Calculated properties

[r2SCAN+rVV10] α-cristobalite SiO2(101) surface with 4.9 single silanol groups per nm², gain peak (mostly the umbrella of CH3 bonded to Al) in the infrared difference spectrum (after less before, reacting groups only, field normal to the surface, 20 cm-1 line width) of the step O-SiMe3* + AlMe3 → O-AlMe2* + SiMe4 (earlier: SiMe3(NMe2) binds at O-H and loses NMe2 as HNMe2), 1.6 nm² cell (remark: such values missed their lab check in r2SCAN+rVV10; the product may have lower forms): ω_harm = 1214 cm⁻¹
[r2SCAN meta-GGA] amorphous In-Ga-Zn-O (In:Ga:Zn = 2:1:1), In atom (bonded to 5 O; to 6 O without the defect; 3.84 Å from the defect) at an O vacancy with one H 2.1 Å away (charge -1; as H on metal; the missing O was bonded to 2 In and 1 Ga; the metals nearest to the vacant site are Ga at 1.5 Å, In at 1.7 Å, In at 2.3 Å, Ga at 3.8 Å and In at 3.9 Å) (remark: not checked against measurements; a learned potential made the glass; metals trap two of the electrons, and in HSE06 such forms are almost never as stable as charge +1; without the cell's charged background, about 0.2 eV higher per unit of positive charge; with the core hole its sign may differ): ΔEB(In 1s, initial state) with respect to the pristine-film In average = -0.28 eV, initial-state In 1s core-level binding energy shift relative to the same atom in the defect-free structure = 0.00 eV
[optB88-vdW//rev-vdW-DF2] H2* → 2 H* on Al-terminated Al3Ta(110) with 15.8 Ta atoms per nm² preadsorbed, 1.4 nm² cell (remark: the same calculation in rev-vdW-DF2 missed its lab check on clean surfaces' barriers): reverse activation energy relative to the separately adsorbed products = 1.87 eV, TS energy vs. gas-phase reactant = -0.34 eV
[DFT (PBEsol)] lone Ga ad-atom on Pt(111) (remark: the same calculation in r2SCAN+rVV10 missed its lab check on metal adatoms): adatom adsorption energy E_ads (gas-phase atom as zero, negative if bound) = -4.410 eV
[CCSD(T)//ωB97X-D3(BJ)] gas-phase dissociation NiCpF → NiF + Cp (remark: not checked against measurements): BDE(0 K) = 4.03 eV
[HSE06 on r2SCAN+rVV10 geometries] Mg and Hf co-doped wurtzite GaN (16.7% and 16.7% of cation sites, respectively), (0001) film at +2% biaxial strain, one quasi-random Ga32Mg8Hf8N48 cell, lowest unconstrained path found for polarization reversal in 48 formula units: theoretical VBM–CBM gap (at the transition state) = 2.7 eV
[r2SCAN meta-GGA] amorphous In-Ga mixed oxide with a molar In-to-Ga ratio of 3:1, O atom (bonded to 3 In; 3.38 Å from the defect) at an O vacancy (charge 0; the missing O was bonded to 3 In and 1 Ga; nearest metals In at 1.8 Å, In at 2.0 Å, Ga at 2.1 Å, In at 2.7 Å and Ga at 3.7 Å) (remark: not checked against measurements; a learned potential made the glass; it may ionize in a larger cell; with the core hole its sign may differ): ΔEB(O 1s, initial state) with respect to the pristine-film O average = -0.48 eV, initial-state O 1s core-level binding energy shift relative to the same atom in the defect-free structure = -0.20 eV
[r2SCAN+rVV10//rev-vdW-DF2] surface reaction AlH3(ads) + NiCl2(ads) → AlH3Cl(ads) + NiCl(ads) on Al-terminated NiAl(100) (remark: the same calculation in rev-vdW-DF2 missed its lab check): activation energy relative to the separately adsorbed reactants = 0.64 eV
[HSE06 hybrid DFT] polar orthorhombic (Pca21) HfO2 with Mg on 6.25% of the cation sites and Mo on 6.25% of the cation sites, stress-free, one quasi-random Hf28Mg2Mo2O64 cell, single domain, axis 1 the long one and 3 along the polarization as counted from fluorite (remark: not checked against measurements): e33 = -1.73 C m⁻², e31 = -3.24 C m⁻², e32 = -1.85 C m⁻², e15 = -0.52 C m⁻², e24 = 0.53 C m⁻²
[r2SCAN+rVV10] polar o-ZrO2 with 3.12% of the cations replaced by Be and 1.56% of the O sites left vacant as compensation, clamped to the polar phase's (111) plane at +2% biaxial strain, in its own lowest orientation, one quasi-random Zr31BeO63 cell: volume/cation = 34.64 Å^3, mean of the two in-plane normal stresses (positive in tension) = 4.6 GPa
[PW6B95-D3(BJ)//ωB97X-D3(BJ)] product complex of the gas-phase protolysis W((CH3)3CN)2(N(CH3)2)2 + CH3OH → W((CH3)3CN)2(N(CH3)2)(CH3O) + HN(CH3)2, singlet (remark: not checked against measurements): H_rel (298 K, separated reactants as zero) = -71.4 kJ mol⁻¹
[HSE06 on r2SCAN geometries] cubic Ge [Fd-3m, no. 227], substitutional As on the Ge site at the Lomer dislocation core, Burgers vector 1/2⟨110⟩, line along ⟨110⟩, glide plane (001), core structure: 5/7 ring, one defect per 16.1 Å of line (remark: the same calculation in r2SCAN missed its lab check in Si; an electronic state is unsure; the crystal between the cell's cores is strongly sheared): defect–dislocation interaction energy at defect charge q = +1, with attraction counted as positive = 0.47 eV
[RPBE//rev-vdW-DF2] AlH3(N(CH3)3) adsorbed on Al/Ir-terminated IrAl(110) precovered with 2.9 CH2CHCH2 per nm², 1.02 nm² cell (remark: the same calculation in rev-vdW-DF2 missed its lab check on clean surfaces; a bond is so stretched that an adsorbate may be little more than its pieces): surface binding energy of the adsorbate, Eb (negative if bound) = -1.51 eV
[PBEsol on r2SCAN geometries] orthorhombic IrSi (iridium silicide) [Pnma, no. 62], vacancy-mediated Au diffusion, on Si's site, paired with a vacancy of Si, axes b < a < c, rich limits set by the pure elements or spontaneous vacancies, ignoring other compounds (remark: the same calculation in r2SCAN missed its lab check; diffusion in real samples may be far faster): Q with thermal equilibrium vacancies (Ir-rich limit) = 2.76 eV, Q with thermal equilibrium vacancies (Si-rich limit) = 4.22 eV
[harmonic transition-state theory on RPBE//rev-vdW-DF2] the reaction SiCl3CH3* → CH3* + SiCl3* on Ni/Si-terminated NiSi(010) (axes b < a < c) (remark: a lower path, on which other bonds change too, may exist; only an estimate, as no saddle converged): lg(k_rev/s⁻¹) at 300 °C, site-normalised, unit coverages = -9.4, log10 of the reaction probability per gas-surface collision at 300 °C = -24.9
[ωB97M-V//ωB97X-D3(BJ)] gas-phase ligand exchange Mo(CH2CHCH2)Cp(CO)2 + SiH3N(CH3)2 → Mo(N(CH3)2)Cp(CO)2 + SiH3CH2CHCH2 (remark: not checked against measurements; a lower saddle may exist): enthalpy of activation at 298 K (singlet pathway, from separated reactants) = 183.8 kJ mol⁻¹
[one-shot HSE06 on r2SCAN+rVV10 orbitals and geometries] isolated (10-11)-oriented La2O3 film with 6 cation layers, taken from the hexagonal P-3m1 structure, indexed on a 3.9 × 3.9 × 6.1 Å cell, 2×1 cell, with 3 H2O taken up on each face per 55 Å² cell (remark: not checked against measurements; sensitive to the arrangement of H; the k-mesh can miss a band edge): E_vac − E_CBM(bulk) averaged over both faces = 0.61 eV
[r2SCAN on HSE06 geometries] C [Fd-3m], Mg on C's site next to O on C's site, charge +2, spin 1, about C3v symmetry, nucleus: C with 4 C at 1.48 to 1.55 Å, 1.48 Å from the atom with the most spin, mean of 3 alike (remark: in a test radical the isotropic part was over 25% off the all-electron value): isotropic ¹³C hyperfine coupling constant = -6.88 MHz, dipolar ¹³C hyperfine coupling constant T (A∥ = a_iso + 2T) = 1.11 MHz
[r2SCAN-D4//ωB97X-D3(BJ)] the reactant complex of the gas-phase insertion WOF4 + SiF2 → WO(SiF3)F3, singlet (remark: not checked against measurements): H_rel (298 K, separated reactants as zero) = -39.5 kJ mol⁻¹
[r2SCAN+rVV10] bare Ir(111), band of the skeletal bend at CH bonded to two C and Ir (mixed with the bend of CH bonded to two C and Ir; skeletal bend at Ir bonded to two C and 9 Ir; the highest in wavenumber of 4 such; 2 modes per cell) at the reacting site after the step RuCp2 → Ru(C5H5)* + C5H5*, 1.0 nm² cell (remark: such values missed their lab check in r2SCAN+rVV10; the product may have lower forms): harmonic wavenumber of the lowest mode in the band = 772 cm⁻¹, maximum harmonic wavenumber among the band's modes = 777 cm⁻¹
[rev-vdW-DF2] SiH2Cl2 adsorbed on the PF3-precovered Si-terminated Mo3Si(110) surface (3.7 PF3/nm²), 1.35 nm² cell (remark: the layer rearranges into a higher form than its reference, and a lower one may exist; an adsorbed state may be short-lived): shortest Si-Mo distance (adsorbate Si, surface Mo) = 2.60 angstrom, shortest bond from adsorbate Si to surface Si = 2.72 angstrom, shortest H-Mo distance (adsorbate H, surface Mo) = 1.80 angstrom, maximum Cl-Si bond length within the adsorbate = 2.11 angstrom, maximum Si-H bond length within the adsorbate = 1.71 angstrom
[DFT-LDA] polar o-Hf0.5Zr0.5O2 with 6.25% of the cations replaced by Er and 1.56% of the O sites left vacant as compensation, clamped to the polar phase's (111) plane at 0% biaxial strain, in its own lowest orientation, one quasi-random Hf15Zr15Er2O63 cell (remark: not checked against measurements): shortest edge length of the pseudo-cubic unit cell = 5.013 angstrom, bpc (apc ≤ bpc ≤ cpc) = 5.047 angstrom, longest pseudocubic lattice constant = 5.200 angstrom
[HSE06 on r2SCAN geometries] amorphous In-Ga oxide (In:Ga = 1:1), In atom (bonded to 5 O at 2.03 to 2.23 Å), defect-free, quenched sample 5 (remark: such values missed their lab check, which had only other elements; a learned potential made the glass): nuclear quadrupole interaction constant C_Q(¹¹⁵In) = -132 MHz
[r2SCAN+rVV10] (110)-oriented silicon with hydrogen surface termination outside the reaction site, band of the Si-H stretch of SiH bonded to three Si (3 modes per cell) at the reacting site after the step PH3(g) → PH2* + H* (at two bonded surface atoms (bare Si and bare Si)), 1.3 nm² cell (remark: not checked against measurements; the product may have lower forms): IR band intensity per simulation cell (electric field along the surface normal) = 24 km/mol